hydroxylated hexagonal La2O3(0001), with 10.0 OH per nm², reaction O-H* + TaCl5 → O-TaCl4* + HCl (first ligand exchange), 1.20 nm² cell by ωB97M-V//r2SCAN+rVV10 (remark: r2SCAN+rVV10 missed its lab check on barriers; a higher saddle may lie on the way; other bonds change too; the saddle covers only a later part of the step; the saddle may be that of another motion) => transition-state energy relative to the adsorbed state 1.67 eV, effective energy barrier including the desorption step (largest climb from any state to any later state) 1.92 eV